hexagonal MoP (space group P-6m2), Ru diffusing by the vacancy mechanism, substituting for P, as a complex with a vacant P site
functional: r2SCAN
remark: this method missed its lab check; an upper bound; a lower path may be missing
activation energy of diffusion at a fixed vacancy concentration: 1.02 eV

tetragonal MoSi2 (space group I4/mmm), Cu diffusing by the vacancy mechanism, substituting for Mo, as a complex with a vacant Mo site
functional: PBEsol on r²SCAN geometries
remark: the same calculation in r2SCAN missed its lab check; may not be converged with the cell's size; an upper bound
activation energy of diffusion at a fixed vacancy concentration: 5.98 eV

hexagonal WC (space group P-6m2), Na diffusing by the vacancy mechanism, substituting for W, as a complex with a vacant W site
functional: PBEsol on r²SCAN geometries
remark: the same calculation in r2SCAN missed its lab check; may not be converged with the cell's size
activation energy of diffusion at a fixed vacancy concentration: 2.72 eV

cubic Al3Sc (space group Pm-3m), Li diffusing by the vacancy mechanism, substituting for Al, as a complex with a vacant Al site
functional: optB86b-vdW on r²SCAN geometries
remark: the same calculation in r2SCAN missed its lab check
activation energy of diffusion at a fixed vacancy concentration: 1.09 eV

trigonal Ta2N (space group P-31m), Cu diffusing by the vacancy mechanism, substituting for Ta, as a complex with a vacant Ta site
functional: RPBE on r²SCAN geometries
remark: the same calculation in r2SCAN missed its lab check
activation energy of diffusion at a fixed vacancy concentration: 3.04 eV

NbN (space group P-6m2), Si migration by the vacancy mechanism, on Nb's site, paired with a vacancy of Nb
functional: PBEsol on r²SCAN geometries
remark: the same calculation in r2SCAN missed its lab check
activation energy of diffusion at a fixed vacancy concentration: 2.19 eV

tetragonal TiAl3 (space group I4/mmm), Pd diffusing by the vacancy mechanism, substituting for Al, as a complex with a vacant Al site
functional: RPBE on r²SCAN geometries
remark: the same calculation in r2SCAN missed its lab check
activation energy of diffusion at a fixed vacancy concentration: 0.96 eV

ZrN (space group Fm-3m), Al migration by the vacancy mechanism, on N's site, paired with a vacancy of N
functional: optB86b-vdW on r²SCAN geometries
remark: the same calculation in r2SCAN missed its lab check
activation energy of diffusion at a fixed vacancy concentration: 2.32 eV

cubic TaC (space group Fm-3m), Mo diffusing by the vacancy mechanism, substituting for Ta, as a complex with a vacant Ta site
functional: r2SCAN
remark: this method missed its lab check; a lower path may be missing
activation energy of diffusion at a fixed vacancy concentration: 4.84 eV

cubic NiAl (space group Pm-3m), Fe diffusing by the vacancy mechanism, substituting for Al, as a complex with a vacant Al site
functional: PBEsol on r²SCAN geometries
remark: the same calculation in r2SCAN missed its lab check
activation energy of diffusion at a fixed vacancy concentration: 2.40 eV

cubic RuAl (space group Pm-3m), Mn diffusing by the vacancy mechanism, substituting for Al, as a complex with a vacant Al site
functional: r2SCAN
remark: this method missed its lab check; the vacancy wasn't relaxed in its final electronic state
activation energy of diffusion at a fixed vacancy concentration: 4.16 eV

tetragonal CuAl2 (space group I4/mcm), Ni diffusing by the vacancy mechanism, substituting for Al, as a complex with a vacant Al site
functional: PBEsol on r²SCAN geometries
remark: the same calculation in r2SCAN missed its lab check
activation energy of diffusion at a fixed vacancy concentration: 0.74 eV